Simulation summary

crystal & case & theory & Ge-N Wiberg bond order (bond to the leaving group) & intrinsic atomic orbital charge on the central Ge [e] & intrinsic atomic orbital charge on the leaving N [e] \\
\hline
fifth transition state in the aqueous cleavage of the Ge-N bond of GeF3-NHGe(OH)3 (a cluster model of the oxidised surface of a nitride of Ge) by H3PO4 & 3 further explicit waters, etchant at 1 mol/L, associative path; at this point: Ge-N breaks & ωB97M-V/SMD//B3LYP-D4 & 0.05 & 1.86 & -0.95 \\